Within r2SCAN meta-GGA, Ca2In2Ga [C2/m, monoclinic] is found to have a volume per atom of 26.8 Å^3/atom.
Cs4PbCd3Cl12 [Im-3m, cubic] was studied in r2SCAN+rVV10, where its E above hull equals 8 meV per atom, its cohesive energy (E_coh) equals 3.15 eV atom⁻¹, its crystal density equals 4.15 g/cm³ and its formation energy per atom including spin-orbit coupling equals -1.835 eV atom⁻¹.
Within r2SCAN shifted to the HSE06 gap, anhydrite (CaSO4) [Cmcm, orthorhombic] is found to have a direct absorption onset at α = 1 μm⁻¹ of 8.95 eV, a computed absorption edge offset above E_g of 0.86 eV, a direct absorption onset at α = 10 μm⁻¹ of 9.00 eV, an absorption coefficient at 589 nm from direct transitions of 0.00 per μm and a η_max of an ideal 0.5 μm thick solar cell (direct transitions only) of 0.0 %.
NiCu3Au2 [Cmmm] was studied in r2SCAN meta-GGA, where its imaginary part of the dielectric constant due to interband transitions at 3 eV equals 8.4 and its imaginary part of the dielectric constant due to interband transitions at 5 eV equals 5.5.
Within HSE06 hybrid DFT, RbNa2PuF6 [R3] is found to have a computed min. direct gap of 3.77 eV.
Within r2SCAN meta-GGA, Sc3Zr [Pmmn, orthorhombic] is found to have a saturation magnetic polarisation J_s of 0.13 T and a spin polarization of the density of states at the Fermi level of -43 %.
Y5O4(SeO3)2Cl3 [C2/m, monoclinic] was studied in r2SCAN meta-GGA, where its per-atom electron population of the occupied O(2p) states equals 4.9 and its normalized first moment of the occupied O 2p projected density of states about the VBM equals -2.34 eV.
Within r2SCAN meta-GGA, TiFe2Co5 [I4/mmm, tetragonal] is found to have an imaginary part of the dielectric constant due to interband transitions at 3 eV of 26 and an imaginary part of the dielectric constant due to interband transitions at 5 eV of 5.5.